Computed values

orthorhombic ordered Sr0.5Ca0.5SnO3 in Pmn21 was studied in SevenNet-0 (machine-learned potential), where its ΔH_f equals -2.27 eV/atom.
Within PET-MAD-S 1.6 (machine-learned potential), tetragonal FrRb2TaTe4 in P-42c (ordered P222 structure with 33% unlike-atom pairs) is found to have a ΔH_f of -0.96 eV/atom.
trigonal AlGa5N5As in P3m1 was studied in PET-OMAD-S (machine-learned potential) (remark: doubtful: it includes the strain energy of another functional's geometry), where its ΔH_f equals -0.46 eV/atom.
Within BEEF-vdW, monoclinic La4AgZn2Al in C2/m (ordered variant in C2/m) (remark: doubtful: it includes the strain energy of another functional's geometry) is found to have a ΔH_f of -0.31 eV/atom.
La4Ir3Ge in Pmm2 was studied in PBEsol, where its ΔH_f equals -0.66 eV/atom.
orthorhombic Ag7In in Fmmm was studied in r2SCAN+SOC, where its ΔH_f equals -0.03 eV/atom.
trigonal Au5Ag4Bi in P3m1 was studied in MS-PBEl (remark: doubtful: it includes the strain energy of another functional's geometry), where its ΔH_f equals 0.12 eV/atom.
Within SevenNet-0 (machine-learned potential), monoclinic NbMoS4 in P2/m (remark: doubtful: it includes the strain energy of another functional's geometry) is found to have a ΔH_f of -0.89 eV/atom.
Within PBEsol, tetragonal Ta8AlP3 in P422 is found to have a ΔH_f of -0.58 eV/atom.
hexagonal PbTiTeO6 in P-6c2 was studied in mBEEF, where its ΔH_f equals -2.01 eV/atom.
monoclinic La4LuZr3Bi2Sb2 in C2 was studied in r2SCAN+D3(BJ)-ATM (remark: doubtful: it includes the strain energy of another functional's geometry), where its ΔH_f equals -0.83 eV/atom.
Within PBEsol, Pd3Al7 in Im-3m is found to have a ΔH_f of -0.56 eV/atom.
Within rVV10, CSe2 in P42/mnm (started as P41212) is found to have a ΔH_f of 0.68 eV/atom.
cubic MnFe15 in Pm-3m was studied in MACE-MPA-0 (machine-learned potential), where its ΔH_f equals 0.02 eV/atom.
tetragonal Ni4BSi in P4/mmm was studied in r2SCAN+rVV10 (remark: doubtful: it includes the strain energy of another functional's geometry), where its ΔH_f equals -0.29 eV/atom.
Ni7Zn3 in C2/m (spins ferromagnetic) was studied in optB86b-vdW (remark: doubtful: it includes the strain energy of another functional's geometry), where its ΔH_f equals -0.15 eV/atom.
Within HSE06, orthorhombic NaAg3HfS4 in Imm2 is found to have a ΔH_f of -0.84 eV/atom.
monoclinic TiZn2Al5 in C2/m was studied in r2SCAN, where its ΔH_f equals -0.16 eV/atom.
Within rev-vdW-DF2, Hf2TeSH2Br2 in Pm is found to have a ΔH_f of -1.19 eV/atom.
trigonal ordered Mg0.5Zn1.5RhSi in P3m1 was studied in LDA (remark: doubtful: it includes the strain energy of another functional's geometry), where its ΔH_f equals -0.47 eV/atom.
Within BEEF-vdW, orthorhombic CoNiPt2 in Pmmm (ordered Pmmm structure with 17% unlike-atom pairs) (remark: doubtful: it includes the strain energy of another functional's geometry) is found to have a ΔH_f of -0.05 eV/atom.
Within PET-OMat-S (machine-learned potential), orthorhombic RuCoNi2 in Imm2 is found to have a ΔH_f of 0.13 eV/atom.
hexagonal Zr4LiC2Bi in P-6m2 was studied in LDA, where its ΔH_f equals -0.58 eV/atom.
Within PBEsol, monoclinic Sr2NiPdS4 in C2/m is found to have a ΔH_f of -1.22 eV/atom.